alpha-SnO [#129], Cuᵢ, under the most favourable growth conditions for the dopant, Δμ_Cu = -0.03 eV relative to the elemental phase by r2SCAN+rVV10 with HSE06 band edges (remark: an unsure finite-size correction; a lower state may be missing; not checked against measurements) -> formation energy with Fermi level at valence band top (charge +1) 1.63 eV, formation energy with Fermi level in mid gap 1.77 eV
alpha-Ga₂O₃, Cuᵢ, under the most favourable growth conditions for the dopant, Δμ_Cu = 0 eV relative to the elemental phase by r2SCAN with HSE06 band edges (remark: a lower state may be missing; an unsure finite-size correction; not checked against measurements) -> formation energy with Fermi level at valence band top (charge +3) -3.75 eV
Al₇GaN₈ [#8], W(Al), at the 4b lattice site of an ordered alloy, with 4 nitrogen neighbours averaging 1.89 Å from the site, grown to favour this defect most, with tungsten at a chemical potential of 0 eV and aluminum at -2.23 eV, taking the pure elements as zero by r2SCAN with HSE06 band edges (remark: not checked against measurements) -> formation energy with Fermi level at valence band top (charge +2) -1.94 eV, formation energy with Fermi level at valence band top (charge +1) 0.36 eV, formation energy with Fermi level at valence band top (charge 0) 4.36 eV, formation energy with Fermi level at valence band top (charge -1) 9.27 eV, formation energy with Fermi level at valence band top (charge -2) 14.28 eV, formation energy with Fermi level in mid gap 2.97 eV
cubic Y2O3 [Ia-3], interstitial Au, in the growth that favours it most, with chemical potentials relative to the elements of 0 eV for Au by r2SCAN with HSE06 band edges (remark: a lower state may be missing; the guest may have taken a host atom's site; not checked against measurements) -> formation energy with Fermi level at valence band top (charge -1) 8.56 eV
molybdenite (MoS₂) [#194], Mn(Mo), at the chemical-potential limit giving the lowest formation energy, Δμ(Mn) = -2.13 eV, Δμ(Mo) = -2.57 eV (elemental references) by r2SCAN+rVV10 with HSE06 band edges (remark: not checked against measurements) -> formation energy with Fermi level at valence band top (charge 0) 1.68 eV, formation energy with Fermi level at valence band top (charge -1) 2.53 eV, formation energy with Fermi level at valence band top (charge -2) 3.93 eV, formation energy with Fermi level in mid gap 1.68 eV
Zn₄SeS₃ [#215], Sb(Se), ordered structure, atoms exchanged with the bulk elements by HSE06 hybrid DFT (remark: an unsure finite-size correction; not checked against measurements) -> formation energy with Fermi level at valence band top (charge +5) 2.10 eV
monoclinic As₂Se₃, F(Se), Wyckoff site 4e with 2 As neighbors at an average distance of 2.41 Å, under the growth conditions most favorable to the defect, Δμ_F = -3.07 eV and Δμ_Se = -0.23 eV relative to the elemental phases by r2SCAN+rVV10 with HSE06 band edges (remark: not checked against measurements) -> formation energy with Fermi level at valence band top (charge +1) 0.23 eV, formation energy with Fermi level at valence band top (charge 0) 1.12 eV, formation energy with Fermi level at valence band top (charge -1) 2.25 eV, formation energy with Fermi level in mid gap 1.12 eV
wurtzite BeO [P63mc], interstitial F, in the growth that favours it most, with chemical potentials relative to the elements of -2.83 eV for F by r2SCAN with HSE06 band edges (remark: a lower state may be missing; not checked against measurements) -> formation energy with Fermi level at valence band top (charge +1) 3.06 eV, formation energy with Fermi level at valence band top (charge 0) 6.53 eV, formation energy with Fermi level at valence band top (charge -1) 9.68 eV, formation energy with Fermi level in mid gap 4.90 eV
GaInZnO₄ [#160], B(O), 3a site, 3-fold coordinated by Ga, average neighbour distance 1.91 Å, at the chemical potentials giving the lowest formation energy, μ_B = -2.19 eV and μ_O = -3.07 eV referenced to the elements by r2SCAN with HSE06 band edges (remark: a lower state may be missing; an unsure finite-size correction; not checked against measurements) -> formation energy with Fermi level at valence band top (charge +5) -5.91 eV
GeSi₃ [#115], Al(Ge), alloy with ordered site occupancies, growth conditions best suited to forming the defect, μ_Al − μ_Al(elemental) = 0 eV, μ_Ge − μ_Ge(elemental) = 0 eV by r2SCAN with HSE06 band edges + a hydrogenic model with r2SCAN's band mass (remark: not checked against measurements) -> formation energy with Fermi level at valence band top (charge 0) 1.17 eV
Zn2SnO4 [P4122], interstitial Al, in the growth that favours it most, with chemical potentials relative to the elements of -4.29 eV for Al by r2SCAN with HSE06 band edges (remark: a lower state may be missing; the guest may have taken a host atom's site; not checked against measurements) -> formation energy with Fermi level at valence band top (charge +3) -5.61 eV, formation energy with Fermi level in mid gap -0.70 eV
macedonite (TiPbO₃), Taᵢ, under the most favourable growth conditions for the dopant, Δμ_Ta = -4.48 eV relative to the elemental phase by r2SCAN with HSE06 band edges (remark: a lower state may be missing; an unsure finite-size correction; the guest may have taken a host atom's site; not checked against measurements) -> formation energy with Fermi level at valence band top (charge +5) -4.33 eV, formation energy with Fermi level in mid gap 3.31 eV
wurtzite GaN [P63mc], P on Ga's site, in the growth that favours it most, with chemical potentials relative to the elements of -0.78 eV for P and -0.27 eV for Ga by r2SCAN with HSE06 band edges + a hydrogenic model with r2SCAN's band mass (remark: not checked against measurements) -> formation energy with Fermi level at valence band top (charge +1) 0.66 eV, formation energy with Fermi level at valence band top (charge 0) 3.85 eV
Al₃YN₄ [#8], Ru(Y), alloy with ordered site occupancies, growth conditions best suited to forming the defect, μ_Ru − μ_Ru(elemental) = 0 eV, μ_Y − μ_Y(elemental) = -2.89 eV by r2SCAN with HSE06 band edges (remark: the host itself is unstable; the chemical potentials are unsure; not checked against measurements) -> formation energy with Fermi level at valence band top (charge +2) -1.96 eV, formation energy with Fermi level at valence band top (charge +1) -0.66 eV, formation energy with Fermi level at valence band top (charge 0) 1.60 eV, formation energy with Fermi level at valence band top (charge -1) 4.85 eV, formation energy with Fermi level at valence band top (charge -2) 8.44 eV, formation energy with Fermi level in mid gap 1.20 eV
Si₂CN₄ [#41], Sb(Si), growth conditions Δμ_Sb = 0 eV and Δμ_Si = -2.98 eV, measured from the elemental solids or gases by r2SCAN with HSE06 band edges (remark: the host itself is unstable; the chemical potentials are unsure; not converged with the cell's size; not checked against measurements) -> formation energy with Fermi level at valence band top (charge +1) 0.69 eV, formation energy with Fermi level at valence band top (charge -1) 4.75 eV, formation energy with Fermi level in mid gap 1.86 eV
3C-SiC, Mg(Si), at the chemical-potential limit giving the lowest formation energy, Δμ(Mg) = -0.01 eV, Δμ(Si) = -0.59 eV (elemental references) by r2SCAN with HSE06 band edges + a polaron self-interaction correction (remark: not checked against measurements) -> formation energy with Fermi level at valence band top (charge -1) 5.15 eV, formation energy with Fermi level in mid gap 4.04 eV